Crystal, Space group, System, Method, Remark, Result
adsorbed CF4 on the Si0.5Ge0.5(100)-2×1 surface with singly H-terminated dimers (one H per dimer atom), -, "coverage 0.82 per nm², intact", r2SCAN+rVV10, one random arrangement of the alloy, shortest nonbonded distance from adsorbate F to surface Ge 3.48 Å; largest change in C-F bond length on adsorption 0.004 Å
free-standing (101) slab of polar orthorhombic (Pca21) HfO2 with 8 cation layers, -, "polar axis c, 1×2 cell, with 1 × (OH⁻ added on the positive face and H⁺ added on the negative face) per 73 Å² cell", one-shot HSE06 on r2SCAN+rVV10 orbitals and geometries, not checked against measurements; includes the effect of the field from its faces' net charge, "excess energy per surface area (mean of both faces, relative to the crystal and free H2O at 0 K) 1.538 J/m²; energy relative to the bulk monoclinic (P21/c) phase and free H2O at 0 K 508.5 meV per cation; energy change from the bare film (per pair of charges put on the faces, taking up H2O, negative if favorable) -3.574 eV"
the second transition state in the aqueous cleavage of the Si-O bond of Si(OH)2-O in the ring Si(OH)2O(Si(OH)2O) (a cluster model of strained SiO2) by HF2⁻, -, "3 further explicit waters, etchant at 1 mol/L, associative path; at this point: Si-O breaks and H transfer", B3LYP-D4/C-PCM, -, Si-O distance (bond to the leaving group) 2.168 Å; magnitude of the imaginary frequency 189 cm-1
non-crystalline Ta2O5 with 4.7 surface OH groups per square nanometer, -, "reaction O-H* + Ru(EtCp)2 → O-Ru(EtCp)* + EtCpH (Ru(EtCp)2 = bis(ethylcyclopentadienyl)ruthenium) at a full inhibitor layer of acetic acid (bound by AcOH + OH* → C2H3O2* + H2O; 3.9 per nm²), less one molecule per cell,, 1.27 nm² cell, gas at 10 Pa", transition-state theory on optB88-vdW//r2SCAN+rVV10, not checked against measurements; no saddle was found; one patch of a glass that a learned potential made; other bonds change too; the products lie above the transition state; the slab has a lower form; with estimated vibrations, "log10 of the net rate per site in s⁻¹, ignoring competing reactions (150 °C) -13.4; log10 of the net rate per site in s⁻¹, ignoring competing reactions (250 °C) -7.3; log10 of the net rate per site in s⁻¹, ignoring competing reactions (350 °C) -4.4"
"B-doped SiGe (F-43m, 8.7×10²⁰ cm⁻³, 3.7% of Si sites substituted)", -, "ordered alloy, periodic array of neutral dopants, at the undoped r2SCAN lattice, no spin-orbit coupling", TASK on r2SCAN geometries, not checked against measurements, Fermi level below the valence band edge (undoped host with as many holes in rigid bands) 0.364 eV; density of states at the Fermi level (undoped host with as many holes in rigid bands) 3.9e+21 per eV per cm³
Ru(0001) with O preadsorbed in 25% of the hcp hollows (2×2) after an uptake of 15.9 × 10¹⁴ F atoms/cm², -, "removal of one surface atom as RuF4(g), 1.01 nm² cell", RPBE//r2SCAN+rVV10, "not checked against measurements; a rebuilt layer, which a real surface needn't reach; an upper bound", "removal energy (at the easiest site found, with any ligands taken from the surface) 0.47 eV"
Σ9 (111)/(-1-15)[1-10] asymmetric tilt grain boundary in bcc Nb, -, -, LAK + Landauer transport, the same calculation in r2SCAN missed its lab check, specific resistance 0.845 fΩ m²; mean electron reflection probability (incident from the (111) grain) 60.8 %; mean electron reflection probability (incident from the (-1-15) grain) 61.8 %; Landauer conductance per area 0.7253 ×10¹⁵ S/m²
indium gallium zinc oxide, "R3m, no. 160", "Ta_Zn, ordered model, charge +3, no free-carrier scattering, averaged over directions", PBEsol (partly with r2SCAN force constants) + T-matrix and Boltzmann transport, "the same calculation in r2SCAN missed its lab check on dopants that give free carriers; the defect's scattering is probably a little low; the real, disordered material conducts heat much less well", threshold defect concentration (lowering the lattice thermal conductivity at 300 K by 10%) 1.6e+19 cm⁻³; threshold defect concentration (lowering the lattice thermal conductivity at 300 K by 50%) 3.2e+20 cm⁻³
pair of neutral Mg and Tc atoms in vacuum, -, "lowest electronic state found, relative to the separate atoms", scalar-relativistic Hartree-Fock, not checked against measurements, interaction energy (0.5 Å apart) 1021.3 eV; interaction energy (0.6 Å apart) 567.9 eV; interaction energy (0.7 Å apart) 343.6 eV; interaction energy (0.8 Å apart) 221.7 eV; interaction energy (0.9 Å apart) 147.9 eV; interaction energy (1 Å apart) 99.40 eV
amorphous In-Ga-Zn oxide (In:Ga:Zn = 2:3:1), -, "In atom (neighbours O at 2.07, 2.08, 2.11, 2.20, 2.27 and 2.35 Å; nearest metal In at 3.03 Å; 3.05 Å from the defect) at interstitial H (charge +1; as a hydroxyl; nearest metals In at 2.7 Å, In at 2.8 Å, In at 2.9 Å, In at 2.9 Å and In at 3.0 Å)", DFT (r2SCAN), "such values missed their lab check, which had only other elements; a learned potential made the glass", quadrupole coupling C_Q of ¹¹⁵In 191 MHz; field-gradient asymmetry η 0.37
fcc Ir, Fm-3m, Zn on Ir's site, DFT-PBEsol, this method missed its lab check, change in formation energy at a hydrostatic volume change of -1.5% -26 meV; change in formation energy at a hydrostatic volume change of +1.5% 17 meV; change in formation energy at -2% biaxial strain in the (111) plane -94 meV; change in formation energy at +2% biaxial strain in the (111) plane -3 meV; change in formation energy at -1% strain under uniaxial stress along [100] -11 meV; change in formation energy at +1% strain under uniaxial stress along [100] 2 meV
the gas-phase dissociative electron attachment e⁻ + HfF4(SMe2) → HfF3(SMe2) + F⁻, -, -, PBE0-D3(BJ)//ωB97X-D3(BJ), not checked against measurements, thermochemical threshold energy at 0 K 3.60 eV
cluster of 2 Re atoms on Si(111) terminated by a single H on each top Si atom, -, "lowest form found, including any reaction with the surface", rev-vdW-DF2, "the same calculation in r2SCAN+rVV10 missed its lab check; it reacts with the surface, and a lower structure may well be missing", binding energy per atom against isolated adatoms (positive if bound) 0.24 eV; energy per atom relative to the bulk metal 3.21 eV; binding energy per atom against free atoms (positive if bound) 4.87 eV
gaseous MnI3, -, name: manganese triiodide, r2SCAN-D4//ωB97X-D3(BJ), "not checked against measurements; probably a little low, as the bonds to iodine come out too short", vertical electron affinity 3.15 eV
CH2CN(ads) → CH2(ads) + CN(ads) on mixed-terminated (Co/Si) CoSi(100), -, -, rev-vdW-DF2, not checked against measurements, reaction energy (each species adsorbed separately) 0.32 eV
bare Pt(111) surface, -, "reaction Ru(chd)(CO)3 → RuC9H8O3* (in which its Ru-C bond parts; Ru(chd)(CO)3 = tricarbonyl(1,3-cyclohexadiene)ruthenium), 1.07 nm² cell, gas at 10 Pa", transition-state theory on r2SCAN+rVV10, this method missed its lab check on sticking probabilities; its electronic state is in doubt; the adsorbed molecule has a nearly broken bond; the saddle may be that of another motion; with estimated vibrations, "log10 of the net rate per site in s⁻¹, ignoring competing reactions (150 °C) -16.0; log10 of the net rate per site in s⁻¹, ignoring competing reactions (250 °C) -10.5; log10 of the net rate per site in s⁻¹, ignoring competing reactions (350 °C) -6.7; log10 of the net rate per site in s⁻¹, ignoring competing reactions (450 °C) -4.0"
Σ75 (7-51)[11-2] symmetric tilt grain boundary in fcc Cu, -, -, r2SCAN + Landauer transport, this method missed its lab check, specific resistance 0.0891 fΩ m²; mean electron reflection probability 9.39 %; Landauer conductance per area 1.054 ×10¹⁵ S/m²
organosilicate glass (SiCOH) with two methyl groups to three Si (modelled as Si27C18O45H54), -, "reaction Si-CH3 + HF → Si-F + CH4 of one molecule with one Si-CH3 bond, at one 1.83 Å bond picked as typical, with the attacked Si bonded to 3 O and 1 C, and the leaving C to 3 H and 1 Si at angles of 110°, 110° and 113° to the bond, in the product", r2SCAN+rVV10, the glass is a bond-switching model, distance from the attacked Si to the molecule's F 1.59 Å
amorphous 1:1:2 indium-gallium-zinc oxide, -, "O atom (bonded to 3 Ga at 1.85 to 2.00 Å), defect-free, quenched sample 3", HSE06 on r2SCAN geometries, such values missed their lab check; a learned potential made the glass, quadrupole coupling C_Q of ¹⁷O 5.71 MHz
unpassivated AlN(10-10) surface, -, "etch step CHF3(g) → CF2 (near the surface, with no covalent bond to it) + F (on 1 Al) + H (on 1 N) (CHF3 breaking its C-F bond), 0.93 nm² cell", transition-state theory on rev-vdW-DF2//r2SCAN+rVV10, not checked against measurements, "log10 of the rate of crossing the barrier in s⁻¹ (from the gas at 1 Torr, per free site, 600 °C) 4.5; log10 of the rate constant of crossing the barrier in s⁻¹ (from the adsorbed state, 25 °C) 10.0; log10 of the rate constant of crossing the barrier in s⁻¹ (from the adsorbed state, 250 °C) 11.4; log10 of the rate constant of crossing the barrier in s⁻¹ (from the adsorbed state, 600 °C) 12.2"
reaction Rh(cod)(Cp)* → Rh(cyclo[CCHCHCHCH])(cod)* + H* on Rh(111) precovered with 3.8 NH per nm², -, "1.57 nm² cell, cod: 1,5-cyclooctadiene", harmonic transition-state theory on RPBE//rev-vdW-DF2, "any barrier to entering the layer is left out; may be too fast, as any rise to the separated fragments isn't counted", "log10 of the reaction probability per collision from the gas (300 °C, if the layer doesn't block it) -13.3"
2 ML of pseudomorphic Pd on Mo(110), -, -, r2SCAN+rVV10, the added element's arrangement is assumed, work function 5.30 eV
As-doped 2H-WS2 (P63/mmc) with 2.08% of S sites substituted (7.7×10²⁰ cm⁻³), -, "bulk layered crystal, periodic array of neutral dopants, at the undoped r2SCAN+rVV10 lattice, no spin-orbit coupling", r2SCAN on r2SCAN+rVV10 geometries, the same calculation in HSE06 missed its lab check, calculated change in the band gap (undoped host with as many holes in jellium) 0.009 eV; optical effective mass (undoped host with as many holes in jellium) 0.794 m_e; unscreened plasma energy (undoped host with as many holes in jellium) 1.15 eV
amorphous WO3 with 4.1 OH/nm² (model of the native oxide on W), -, "reaction Ru(tmm)(CO)3 → C7H5O3Ru* + H* (by C-H scission; Ru(tmm)(CO)3 = tricarbonyl(trimethylenemethane)ruthenium), 1.46 nm² cell", r2SCAN+rVV10, one patch of a glass that a learned potential made, H-O distance at the transition state (a bond that the reaction forms) 1.30 Å; C-W distance at the transition state (a bond that the reaction forms) 2.20 Å; C-H distance at the transition state (a bond that the reaction breaks) 1.35 Å; lower bound on the transition state's imaginary frequency 1164 cm-1